Mg₂GeSiN₄ in I4̄2m; HSE06; volume 11.0 Å³/atom
Er₂Ni₁₂Ge₇ in P6̄; r²SCAN (remark: 4f moments left out); magnetic moment 0.00 μB/atom